Computed values

Rb2AgLaCl6 (Fm-3m), +1.5% biaxial strain in the (110) plane, other dimensions held / DFT-r2SCAN / mean distance to the nearest neighbour 2.928 Å / shortest distance from Ag to its first shell of neighbours 2.721 Å / longest distance from Ag to its first shell of neighbours 2.758 Å
tetragonal SrAcFeO4 (I4mm), spins 120° spiral / DFT-PBEsol / mean distance to the nearest neighbour 2.152 Å
tetragonal Ti6IrCo (I4/mmm), +4.5% shear strain between [110] and [001] / DFT-PBEsol / mean distance to the nearest neighbour 2.610 Å / shortest distance from Ti to its first shell of neighbours 2.565 Å / longest distance from Ti to its first shell of neighbours 3.323 Å
monoclinic PdFe2Te4 (C2/m), spins up-up-down-down / DFT-PBEsol / mean distance to the nearest neighbour 2.576 Å